Computed values

PW91 gives the (10-10) Hf2ZrC3 surface (space group P-3m1) (thickness t = 11.4 Å) a density of states N(E) averaged over approximately E_F ± 0.2 eV of 0.501 states/eV per atom.
DFT (PBEsol) gives the (001) surface of Ni3Sn2Sb2 (space group C2/m) (10.2 Å film) a density of states N(E) averaged over approximately E_F ± 0.2 eV of 0.478 states/eV per atom.
DFT (PBEsol) gives the (1 0 0) Li2AgCd surface (space group F-43m) (thickness t = 9.2 Å) (remark: doubtful) a density of states N(E) averaged over approximately E_F ± 0.2 eV of 0.535 states/eV per atom.
revPBE gives Cd2SSe (space group R-3m) (remark: doubtful) a density of states N(E) averaged over approximately E_F ± 0.2 eV of 0.091 states/eV per atom.
PBE+D3(BJ) gives VSnS4 (space group P2/m) a density of states N(E) averaged over approximately E_F ± 0.2 eV of 0.444 states/eV per atom, a spin polarization ratio near the Fermi energy of 57.96 % and a maximum atom-resolved spin moment of 0.717 μB.
DFT (PBE) predicts that the (1 0 0) TiWGe2Si2 surface (space group C2) (thickness t = 8.3 Å) has a density of states N(E) averaged over approximately E_F ± 0.2 eV of 0.554 states/eV per atom.
DFT-LDA predicts that the (11-20) surface of MoP (space group P-6m2) (8.0 Å film) has a density of states N(E) averaged over approximately E_F ± 0.2 eV of 0.959 states/eV per atom.
DFT-LDA predicts that the (11-20) ordered W0.5Mo0.5N surface (space group P3m1) (thickness t = 4.4 Å) has a density of states N(E) averaged over approximately E_F ± 0.2 eV of 0.478 states/eV per atom.
DFT (PBEsol) gives a (110) thin film of NiPd (film thickness ~8 Å, {100}-oriented with respect to the parent cubic axes, Cu in place of the outermost Ni) a density of states N(E) averaged over approximately E_F ± 0.2 eV of 1.448 states/eV per atom, a spin polarization ratio near the Fermi energy of -64.86 % and a maximum atom-resolved spin moment of 0.783 μB.
DFT (PBE) predicts that the (1 1 0) Heusler Ni2MnSn surface (space group Fm-3m) (thickness t = 8.6 Å) has a density of states N(E) averaged over approximately E_F ± 0.2 eV of 0.653 states/eV per atom, a spin polarization ratio near the Fermi energy of -30.63 % and a maximum atom-resolved spin moment of 3.864 μB.
DFT (PBE) predicts that the (1 1 0) B2 AlNi surface (space group Pm-3m) (thickness t = 22.5 Å) has a density of states N(E) averaged over approximately E_F ± 0.2 eV of 0.455 states/eV per atom.
DFT (PBEsol) predicts that IrPtGeSi (space group Pmn21) has a density of states N(E) averaged over approximately E_F ± 0.2 eV of 0.143 states/eV per atom.
DFT (PBEsol) predicts that the (0 1 0) MnFe2Co surface (space group Cmmm) (thickness t = 3.9 Å) (remark: doubtful) has a density of states N(E) averaged over approximately E_F ± 0.2 eV of 1.048 states/eV per atom, a spin polarization ratio near the Fermi energy of -38.24 % and a maximum atom-resolved spin moment of 2.682 μB.
DFT (r2SCAN) predicts that the (1 1 0) Li2GaPTe surface (space group P4/mmm) (thickness t = 5.1 Å) has a density of states N(E) averaged over approximately E_F ± 0.2 eV of 0.511 states/eV per atom.
DFT (PBE) gives a (100) film of CaCO (about 9 Å thick) a density of states N(E) averaged over approximately E_F ± 0.2 eV of 0.550 states/eV per atom.
WC gives B1 CdO a density of states N(E) averaged over approximately E_F ± 0.2 eV of 0.041 states/eV per atom.
DFT (PBEsol) gives the (1 0 0) Ge3C surface (space group P-4m2) (thickness t = 16.3 Å) a density of states N(E) averaged over approximately E_F ± 0.2 eV of 0.127 states/eV per atom.
DFT (PBEsol) gives the (110) surface of HfTiGe2Si2 (space group F222) (6.5 Å film) a density of states N(E) averaged over approximately E_F ± 0.2 eV of 0.476 states/eV per atom.
DFT (r2SCAN) predicts that AuTlSe2 (space group I-4m2) has a density of states N(E) averaged over approximately E_F ± 0.2 eV of 0.732 states/eV per atom and an average band velocity magnitude at E_F of 3.958 10⁵ m/s.
DFT-LDA predicts that the (0 0 1) NiCu surface (space group C2/m) (thickness t = 8.4 Å) has a density of states N(E) averaged over approximately E_F ± 0.2 eV of 1.222 states/eV per atom.
RPBE gives a (111) thin film of Co (thickness of about 8 Å, with substitution of the outermost Co by Fe) a density of states N(E) averaged over approximately E_F ± 0.2 eV of 1.243 states/eV per atom, a spin polarization ratio near the Fermi energy of -55.64 % and a maximum atom-resolved spin moment of 2.437 μB.
DFT (PBE) gives the (100) surface of NbReSi4 (space group C2/m) (7.9 Å film) a density of states N(E) averaged over approximately E_F ± 0.2 eV of 0.576 states/eV per atom.
BLYP predicts that the (11-20) TiTaCN surface (space group R3m) (thickness t = 4.6 Å) has a density of states N(E) averaged over approximately E_F ± 0.2 eV of 0.493 states/eV per atom.
DFT (PBE) gives CoAuIn4 (space group R-3m) a density of states N(E) averaged over approximately E_F ± 0.2 eV of 0.601 states/eV per atom.